{"formula": "gas-phase dissociation SiMe2F2⁺ → SiMeF2 + CH3⁺", "xc": "ωB97M-V//ωB97X-D3(BJ)", "remark": "not checked against measurements", "dissociation energy at 0 K [eV]": 3.44}
{"formula": "reaction CHF2CF2⁺(g) → C2HF3⁺(g) + F(g)", "case": "parent molecule: 1,1,2,2-tetrafluoroethyl radical", "xc": "ωB97M-V//ωB97X-D3(BJ)", "remark": "not checked against measurements", "dissociation energy at 0 K [eV]": 3.57}